Calculated properties

crystal, symmetry, system, method, remark, result, experiment
ordered W0.125Mo0.875N, Pmm2, -, GGA-PBEsol, -, formation energy -0.58 eV/atom, -
R-niobia, C2/m, -, HSE06@PBE, -, calculated smallest direct gap 4.991 eV, "Nb2O5 (orthorhombic, Pbam): band gap 3.5 eV"
HfZr, P-6m2, "(11-20) surface, 4.8 Å film", GGA-PBE, -, work function 3.30 eV, -
ordered AlAs0.5P0.5, P3m1, "(11-20) surface plane, 5.9 Å film", HSE06@PBE, -, electron affinity 4.20 eV, -
InAlNSb, P3m1, "(11-20) surface plane, 3.9 Å film", r²SCAN, -, calculated smallest direct gap 1.871 eV, -
anti-Th3P4-type La4Sb3, -, "neutral La_i, 28-atom cell", GGA-PBE, -, largest shift of a host atom 0.317 Å, -
rock-salt muriate of potash, Fm-3m, "S_Cl, 1 in 16", GGA-PBEsol, doubtful, largest spin moment on one atom 0.751 μB, -
ordered ZnSe0.5Te0.5, P3m1, "(11-20) surface plane, 6.2 Å film", DFT-LDA, -, ionization energy 5.71 eV, -